{"formula": "4H-silicon carbide", "case": "Zn_Si defect, 4H polytype, hexagonal (h) Si site, neutral, 2 unpaired electrons, 1e20 defects/cm³", "xc": "PBEsol (partly with r2SCAN force constants) + T-matrix and Boltzmann transport", "remark": "the same calculation in r2SCAN missed its lab check; leaves out scattering by the defect's spin or reorientation; rough, as its electronic state depends on the k-points; sensitive to a small gap between the defect's levels", "⟨τ_ph-def⁻¹⟩ at 2 THz (IFC perturbation only) [ns⁻¹]": 0.37, "⟨τ_ph-def⁻¹⟩ at 3 THz (IFC perturbation only) [ns⁻¹]": 1.9, "⟨τ_ph-def⁻¹⟩ at 4 THz (IFC perturbation only) [ns⁻¹]": 6.0, "⟨τ_ph-def⁻¹⟩ at 6 THz (IFC perturbation only) [ns⁻¹]": 62, "⟨τ_ph-def⁻¹⟩ at 8 THz (IFC perturbation only) [ns⁻¹]": 130, "⟨τ_ph-def⁻¹⟩ at 12 THz (IFC perturbation only) [ns⁻¹]": 120}
{"formula": "GeH4 adsorbed on the clean Ir(111) surface", "case": "coverage 0.98 per nm², reacted: split into GeH (on Ir) and 3 × H (on Ir), 3 Ge-H bonds opened", "xc": "rev-vdW-DF2", "d_min(Ge_ads-Ir_surf) [Å]": 2.40}
{"formula": "scandium-doped wurtzite AlN (8.33% of cation sites)", "case": "(0001) film at -1% biaxial strain, one quasi-random Al44Sc4N48 cell, uniform polarization reversal through the layered hexagonal structure", "xc": "GGA-PBEsol", "remark": "not checked against measurements", "polarization switching barrier [meV per formula unit]": 418.0, "ΔE(reversed − initial), same dopant site occupancy [meV per formula unit]": 0.0}
{"formula": "α-cristobalite SiO2(101) with 4.9 single silanols per nm²", "case": "reaction O-AlEt2* → O-AlHEt* + CH2=CH2 (β-hydride elimination; following O-H* + AlEt3 → O-AlEt2* + C2H6; the grafted Al is bonded to one O and one OH of the surface), 1.63 nm² cell", "xc": "r2SCAN+rVV10", "zero-point energy difference between transition state and initial state [eV]": -0.15, "ΔZPE of reaction (to separated products) [eV]": -0.20}
{"formula": "monoclinic hafnium oxide", "sg": "P21/c", "case": "F_O–Al_Hf pair, charge 0, on the O site with 3 Hf at 2.04 to 2.14 Å, atom: Hf with 6 O at 2.03 to 2.22 Å and 1 F at 2.16 Å, 2.2 Å from the defect", "xc": "r²SCAN", "net Bader charge on Hf in the ground state [e]": 2.66, "Δq_Bader(Hf) relative to the pristine bulk [e]": 0.01}
{"formula": "adsorbed layer of Si atoms on Mo(111)", "case": "1.2 nm² cell", "xc": "rev-vdW-DF2", "mean formation energy per adsorbate at 0.8 per nm², against SiH4(g) and H2(g) [eV]": -1.89, "mean formation energy per adsorbate at 5.8 per nm², against SiH4(g) and H2(g) [eV]": -2.05, "mean formation energy per adsorbate at 6.7 per nm², against SiH4(g) and H2(g) [eV]": -1.86, "mean formation energy per adsorbate at 8.3 per nm², against SiH4(g) and H2(g) [eV]": -1.59, "mean formation energy per adsorbate at 11.6 per nm², against SiH4(g) and H2(g) [eV]": -1.27, "mean formation energy per adsorbate at 14.1 per nm², against SiH4(g) and H2(g) [eV]": -1.11}
{"formula": "amorphous phase of InGaZnO4 (3 K/ps quench)", "case": "O atom (bonded to 4 Zn; 2.60 Å from the defect) at interstitial H (charge +1; as a hydroxyl; nearest metals Zn at 2.3 Å, Ga at 2.4 Å, Zn at 2.4 Å, In at 2.6 Å and Zn at 2.7 Å)", "xc": "r²SCAN", "remark": "not checked against measurements; a learned potential made the glass; without the cell's charged background, about 0.2 eV higher per unit of positive charge; with the core hole its sign may differ", "initial-state O 1s binding energy relative to the average for oxygen in the defect-free film [eV]": -0.46, "O 1s binding energy shift in the initial-state approximation, relative to the same atom without the defect [eV]": -0.10}
{"formula": "monoclinic (P21/c) ZrO2 with La on 12.5% of the cation sites, Ti on 6.25% of the cation sites and compensating vacancies on 3.12% of the O sites", "case": "stress-free, one quasi-random Zr26La4Ti2O62 cell", "xc": "r²SCAN", "remark": "not checked against measurements", "shortest axis of the pseudocubic unit cell [Å]": 5.199, "intermediate pseudocubic lattice parameter [Å]": 5.237, "longest pseudocubic lattice parameter [Å]": 5.382}
{"formula": "gaseous HfI(NMe2)", "case": "name: (dimethylamido)iodohafnium", "xc": "ωB97M-V//ωB97X-D3(BJ)", "remark": "not checked against measurements; probably a little low, as the bonds to iodine come out too short", "vertical electron affinity EA_v [eV]": 0.54, "vertical electron detachment energy of the anion [eV]": 0.87}
{"formula": "gas-phase dissociation ZnCpEt → ZnCp + C2H5", "xc": "ωB97M-V//ωB97X-D3(BJ)", "remark": "not checked against measurements", "bond cleavage energy at 0 K [eV]": 2.83}
{"formula": "reaction AlH2(iPr-amd)* → AlH(iPr-amd)* + H* on Al/Co-terminated CoAl(110)", "case": "iPr-amd: N,N'-diisopropylacetamidinate", "xc": "harmonic transition-state theory on optB88-vdW//rev-vdW-DF2", "remark": "the same calculation in rev-vdW-DF2 missed its lab check on barriers", "log10(k_rev/s⁻¹) at 300 °C, per site at unit coverages": 12.5, "reactive sticking coefficient at 300 °C (log10)": 0.0}
{"formula": "Si(100)-2×1 saturated with one NH2 and one H per dimer (NH2 groups aligned on one side of the row)", "case": "band of the Si-N stretch of NH2 bonded to Hf and Si (one mode per cell) at the reacting site after the step N-H* + HfCl4 → N-HfCl3* + HCl, 1.2 nm² cell", "xc": "GGA-PBEsol", "remark": "not checked against measurements; the product may have lower forms; rough, from few k-points", "I_IR per cell (in-plane, x + y) [km/mol]": 45}
{"formula": "amorphous In-Ga-Zn oxide (In:Ga:Zn = 5:1:3)", "case": "In atom (bonded to 5 O; 3.74 Å from the defect) at interstitial H (charge -1; as a hydroxyl; nearest metals Zn at 2.7 Å, In at 2.8 Å, In at 2.8 Å, In at 2.8 Å and Zn at 2.9 Å)", "xc": "r²SCAN", "remark": "such values missed their lab check, which had only other elements; a learned potential made the glass; it may ionize in a larger cell; metals trap two of the electrons, and in HSE06 such forms are almost never as stable as charge +1; includes a lasting rearrangement of the glass", "¹¹⁵In quadrupole coupling C_Q (eQV_zz/h) [MHz]": 301, "EFG asymmetry parameter η": 0.24}
{"formula": "gas-phase dissociative electron attachment e⁻ + AlMe(SMe) → AlMe + SMe⁻", "xc": "ωB97M-V//ωB97X-D3(BJ)", "remark": "not checked against measurements", "thermochemical reaction threshold ΔE(0 K) [eV]": 0.38}
{"formula": "clean Ru(0001)", "case": "reaction [C5H5N]* + Ru(dmbd)(CO)3 → [C5H5N]Ru(dmbd)(CO)2* + CO (Ru(dmbd)(CO)3 = tricarbonyl(2,3-dimethylbutadiene)ruthenium) at a full inhibitor layer of pyridine (bound by pyridine → pyridine*; 2.5 per nm²), 1.57 nm² cell, gas at 10 Pa", "xc": "transition-state theory on r2SCAN+rVV10", "remark": "not checked against measurements; with estimated vibrations", "E_A (Arrhenius) for volatile product desorption at 250 °C [eV]": 0.21, "log10 of the pre-exponential of the product desorption step in s⁻¹ at 250 °C": 15.0, "log10(k_des/s⁻¹) of the gaseous product at 250 °C": 13.0}
{"formula": "zincblende cadmium sulfide", "case": "W_Cd defect", "xc": "r²SCAN", "remark": "this charge state isn't settled", "shortest W–S bond length, q = +1 [Å]": 2.35, "W off-site displacement, q = +1 [Å]": 0.05}
{"formula": "gas-phase electron-impact dissociative ionization e + SnH(CF3) → SnH⁺ + CF3 + 2e", "xc": "B2GP-PLYP-D3(BJ)//ωB97X-D3(BJ)", "remark": "not checked against measurements", "thermochemical reaction threshold ΔE(0 K) [eV]": 9.58}
{"formula": "gas-phase dissociative ionization e⁻ + Te(vinyl)2 → Te(vinyl) + C2H3⁺ + 2 e⁻", "xc": "PBE0-D3(BJ)//ωB97X-D3(BJ)", "remark": "not checked against measurements", "thermochemical reaction threshold ΔE(0 K) [eV]": 11.28}
{"formula": "wurtzite GaN with 4.17% Mg and 4.17% Ti on the cation sublattice", "case": "stress-free, one quasi-random Ga44Mg2Ti2N48 cell, single domain", "xc": "r2SCAN+rVV10", "remark": "not checked against measurements", "piezoelectric tensor element e33 [C/m²]": 0.85, "piezoelectric tensor element e31 [C/m²]": -0.43, "piezoelectric tensor element e15 [C/m²]": -0.29, "effective piezoelectric stress coefficient e31,f of a clamped film [C/m²]": -0.66}
{"formula": "the reaction AlFI* → AlI* + F* on Al-terminated γ-TiAl(110)", "xc": "rev-vdW-DF2", "remark": "this method missed its lab check", "barrier height from the adsorbed reactant to the transition state [eV]": 0.54}
{"formula": "Ga_Co in CoSi(100) (Co/Si-terminated, site depth 4.3 Å)", "xc": "rev-vdW-DF2", "height h of Ga above the top atoms of the bare surface [Å]": -4.32, "off-site displacement of Ga [Å]": 0.04, "distance between Ga and the closest Si atom [Å]": 2.49, "distance between Ga and the closest Co atom [Å]": 2.56, "Bader net atomic charge Q(Ga) [e]": 0.30, "largest host-lattice atomic displacement u_max [Å]": 0.22}
{"formula": "dissociative electron attachment to gas-phase InOCl yielding InO⁻ + Cl", "xc": "CCSD(T)//ωB97X-D3(BJ)", "remark": "not checked against measurements", "thermochemical reaction threshold ΔE(0 K) [eV]": 0.88}
{"formula": "tetragonal (P42/nmc) Hf0.5Zr0.5O2", "case": "clamped to the polar phase's (001) plane at -1% biaxial strain, in its own lowest orientation, one quasi-random Hf16Zr16O64 cell", "xc": "r²SCAN", "remark": "not checked against measurements", "shortest axis of the pseudocubic unit cell [Å]": 5.000, "intermediate pseudocubic lattice parameter [Å]": 5.096, "longest pseudocubic lattice parameter [Å]": 5.214}
{"formula": "bare NiSi (010) substrate (Pnma axes, b < a, c)", "case": "surface Si atom (bonded to 4 Ni and Si, and to C of the adsorbate; level with the adsorbate-free surface's top heavy atom) beside intact adsorbed Mo(CO)6, coverage 0.89 per nm²", "xc": "r2SCAN+rVV10", "remark": "the thin slab distorts; the surface is metastable, as it has a lower form; at best metastable, as a reacted form is lower; a bond of the surface opens", "shortest Si–Ni bond [Å]": 2.25, "d_max(Si–Ni) [Å]": 2.41, "interatomic distance between bonded Si atoms [Å]": 2.49, "distance from surface Si to the bonded C atom of the adsorbate [Å]": 1.83}